| Crystal | Space group | Case | Functional | Remark | E_f [eV] |
|---|---|---|---|---|---|
| HfPt4Se10 | #164 | neutral vacancy on the Se sublattice (V_Se) (site 1 of 5), 45-atom supercell, referenced to the pure elements | SOGGA | doubtful: it includes the strain energy of another functional's geometry | 2.09 |
| TiW2Al5 | #123 | neutral vacancy on the Ti sublattice (V_Ti), 32-atom supercell, referenced to the pure elements | MACE-MPA-0 (machine-learned potential) | - | 1.83 |
| Sc3S4 | I4/mmm | neutral S vacancy (4-fold site), 35-atom cell, Sc-rich | WC | doubtful: it includes the strain energy of another functional's geometry | 0.42 |
| Mg2HfGa5 | P-1 | neutral Ga interstitial, 32-atom cell, from the pure elements | HSE06 | doubtful: it includes the strain energy of another functional's geometry | 1.40 |
| BaPtAl2 | R3m | neutral Al vacancy (site 2 of 2), 32-atom cell, from the pure elements | r2SCAN | doubtful | 1.14 |
| Ta3WTi2C6 | #2 | neutral Ta antisite on the Ti site (Ta_Ti), 24-atom supercell, referenced to the pure elements | PBEsol | - | 0.68 |
| Sr2LaNbN4 | Pmn21 | neutral Nb vacancy, 32-atom cell, from the pure elements | r2SCAN | - | 13.10 |
| Ba3Ru4Ga4 | I-42m | neutral O interstitial, 33-atom cell, from the pure elements | optPBE-vdW | doubtful: it includes the strain energy of another functional's geometry | -2.79 |
| Y2PdGe2 | P4/mbm | neutral Pd-on-Y antisite, 30-atom cell, from the pure elements | SevenNet-0 (machine-learned potential) | - | 1.69 |
| Pb8SSe7 | #47 | neutral vacancy on the Pb sublattice (V_Pb) (site 2 of 4), 32-atom supercell, referenced to the pure elements | HSE06 | doubtful: it includes the strain energy of another functional's geometry | 2.82 |
| Mg12PdIn3 | P4/mmm | neutral B interstitial, 32-atom cell, from the pure elements | rMS-RPBEl | doubtful: it includes the strain energy of another functional's geometry | 1.52 |
| Li4NbFe3O12 | P2 | neutral Fe vacancy (site 2 of 3), 40-atom cell, from the pure elements | PBEsol | not the ground state | 9.67 |